Calculated properties

r²SCAN gives WC (P-6m2) (WC-type structure, in uniaxial strain normal to (11-20), lateral lattice held) a d(W–C) of the most stretched bond at tensile strain ε = 0% of 2.199 angstrom, a d(W–C) of the most stretched bond at tensile strain ε = 1.2% of 2.209 angstrom, a d(W–C) of the most stretched bond at tensile strain ε = 3% of 2.225 angstrom, a d(W–C) of the most stretched bond at tensile strain ε = 6% of 2.253 angstrom, a d(W–C) of the most stretched bond at tensile strain ε = 9% of 2.282 angstrom and a d(W–C) of the most stretched bond at tensile strain ε = 12% of 2.313 angstrom.